According to r²SCAN+rVV10, a surface Rh atom (bonded to 9 Rh, and to C of the adsorbate; 0.1 Å above the adsorbate-free surface's top heavy atom) beside intact adsorbed pyridine on bare Rh(111) (coverage 1.01 per nm²) has a shortest Rh–Rh bond length of 2.69 Å, a Rh-Rh bond length (max) of 2.74 Å and a rhodium–carbon bond distance to the adsorbate of 2.19 Å.